Computed values

When PdSn2 [Fm-3m, No. 225] is calculated with r2SCAN, harmonic, the frequency of the lowest-lying optic mode at the Brillouin-zone centre (r²SCAN, imaginary taken as negative) is 126 cm-1, the highest optical phonon frequency at the Gamma point calculated with r2SCAN without LO/TO splitting is 138 cm-1, the lowest cell-doubling phonon frequency (r2SCAN, negative if imaginary) is 46 cm-1, the largest-magnitude imaginary frequency in the r2SCAN phonon spectrum (shown as negative, 0 if none) is 0 cm-1, the max. phonon freq. (r2SCAN) is 162 cm-1 and the mean phonon wavenumber at the r²SCAN level is 108 cm-1. When Ba7HfIn4O24Ta4 [R3m, No. 160] is calculated with r2SCAN, harmonic, the frequency of the lowest-lying optic mode at the Brillouin-zone centre (r²SCAN, imaginary taken as negative) is 52 cm-1, the highest optical phonon frequency at the Gamma point calculated with r2SCAN without LO/TO splitting is 823 cm-1, the lowest cell-doubling phonon frequency (r2SCAN, negative if imaginary) is 47 cm-1, the largest-magnitude imaginary frequency in the r2SCAN phonon spectrum (shown as negative, 0 if none) is 0 cm-1, the max. phonon freq. (r2SCAN) is 823 cm-1 and the mean phonon wavenumber at the r²SCAN level is 288 cm-1. We ran r2SCAN, harmonic on O5SbV [C2/c, No. 15] and found that its frequency of the lowest-lying optic mode at the Brillouin-zone centre (r²SCAN, imaginary taken as negative) is 26 cm-1, its highest optical phonon frequency at the Gamma point calculated with r2SCAN without LO/TO splitting is 961 cm-1, its lowest cell-doubling phonon frequency (r2SCAN, negative if imaginary) is 46 cm-1, its largest-magnitude imaginary frequency in the r2SCAN phonon spectrum (shown as negative, 0 if none) is 0 cm-1, its max. phonon freq. (r2SCAN) is 1003 cm-1 and its mean phonon wavenumber at the r²SCAN level is 416 cm-1. When Ba4Ge3O10 [C2/c, No. 15] is calculated with r2SCAN, harmonic, the frequency of the lowest-lying optic mode at the Brillouin-zone centre (r²SCAN, imaginary taken as negative) is 30 cm-1, the highest optical phonon frequency at the Gamma point calculated with r2SCAN without LO/TO splitting is 775 cm-1, the lowest cell-doubling phonon frequency (r2SCAN, negative if imaginary) is 16 cm-1, the largest-magnitude imaginary frequency in the r2SCAN phonon spectrum (shown as negative, 0 if none) is 0 cm-1, the max. phonon freq. (r2SCAN) is 804 cm-1 and the mean phonon wavenumber at the r²SCAN level is 315 cm-1. When ordered Ba0.5Ca0.5Pd2Si2 [P4/mmm, No. 123] is calculated with r2SCAN, harmonic, the frequency of the lowest-lying optic mode at the Brillouin-zone centre (r²SCAN, imaginary taken as negative) is 70 cm-1, the highest optical phonon frequency at the Gamma point calculated with r2SCAN without LO/TO splitting is 349 cm-1, the lowest cell-doubling phonon frequency (r2SCAN, negative if imaginary) is -4 cm-1 and the max. phonon freq. (r2SCAN) is 354 cm-1. We ran r2SCAN, harmonic on Nb2SnB3 [Cmmm] and found that its frequency of the lowest-lying optic mode at the Brillouin-zone centre (r²SCAN, imaginary taken as negative) is 55 cm-1, its highest optical phonon frequency at the Gamma point calculated with r2SCAN without LO/TO splitting is 814 cm-1, its lowest cell-doubling phonon frequency (r2SCAN, negative if imaginary) is 20 cm-1, its largest-magnitude imaginary frequency in the r2SCAN phonon spectrum (shown as negative, 0 if none) is 0 cm-1, its max. phonon freq. (r2SCAN) is 815 cm-1 and its mean phonon wavenumber at the r²SCAN level is 390 cm-1. We ran r2SCAN, harmonic on Ba2GaO2Pt [P4/nmm, No. 129] and found that its frequency of the lowest-lying optic mode at the Brillouin-zone centre (r²SCAN, imaginary taken as negative) is 36 cm-1, its highest optical phonon frequency at the Gamma point calculated with r2SCAN without LO/TO splitting is 503 cm-1, its lowest cell-doubling phonon frequency (r2SCAN, negative if imaginary) is 21 cm-1, its largest-magnitude imaginary frequency in the r2SCAN phonon spectrum (shown as negative, 0 if none) is 0 cm-1, its max. phonon freq. (r2SCAN) is 503 cm-1 and its mean phonon wavenumber at the r²SCAN level is 165 cm-1. When AsOsP [Pmn21, No. 31] is calculated with r2SCAN, harmonic, the frequency of the lowest-lying optic mode at the Brillouin-zone centre (r²SCAN, imaginary taken as negative) is 147 cm-1, the highest optical phonon frequency at the Gamma point calculated with r2SCAN without LO/TO splitting is 477 cm-1, the lowest cell-doubling phonon frequency (r2SCAN, negative if imaginary) is 87 cm-1, the largest-magnitude imaginary frequency in the r2SCAN phonon spectrum (shown as negative, 0 if none) is 0 cm-1, the max. phonon freq. (r2SCAN) is 489 cm-1 and the mean phonon wavenumber at the r²SCAN level is 252 cm-1.